greenockite (CdS), substitutional Mo on the Cd site (Mo_Cd), substituted fraction x = 1/18 / DFT (r2SCAN) (remark: doubtful) / total spin moment per cell: 0.250 Bohr magnetons / maximum spin magnetic moment on a single atom: 0.183 Bohr magnetons
VB2F8 (space group C2/m, monoclinic), neutral B self-interstitial (B_i), periodic cell with 33 atoms / r²SCAN+rVV10 / total spin moment per cell: 10 Bohr magnetons / maximum spin magnetic moment on a single atom: 2.507 Bohr magnetons
In3PAs2 (space group Pm), Fe substituting for In (site 3 of 6), 4.17% Fe / hybrid DFT (HSE06) / total spin moment per cell: 3 Bohr magnetons / maximum spin magnetic moment on a single atom: 3.343 Bohr magnetons
Cd7S4Se3 (space group R3, rhombohedral), substitutional As on the S site (As_S) (site 1 of 2), substituted fraction x = 1/8 / DFT (r2SCAN) (remark: doubtful) / total spin moment per cell: 1 Bohr magnetons / maximum spin magnetic moment on a single atom: 0.174 Bohr magnetons
rhombohedral perovskite LaAlO3, substitutional Zn on the Al site (Zn_Al), substituted fraction x = 1/14 / r²SCAN+D4 / total spin moment per cell: 1 Bohr magnetons / maximum spin magnetic moment on a single atom: 0.129 Bohr magnetons
Ag2WSe4, substitutional Nb on the W site (Nb_W) in a sheet, substituted fraction x = 1/4 / r²SCAN+rVV10 (remark: doubtful) / total spin moment per cell: 0.500 Bohr magnetons / maximum spin magnetic moment on a single atom: 0.051 Bohr magnetons
Li4OsH6 (space group R-3c), Re substituting for Os, 1 in 4 / DFT (PBEsol) / total spin moment per cell: 1 Bohr magnetons / maximum spin magnetic moment on a single atom: 0.376 Bohr magnetons
Lu4Zr3O12 (space group P-1, triclinic), substitutional vanadium on the Zr site (site 2 of 2), substituted fraction x = 1/6 / r²SCAN+rVV10 / total spin moment per cell: 1 Bohr magnetons / maximum spin magnetic moment on a single atom: 0.835 Bohr magnetons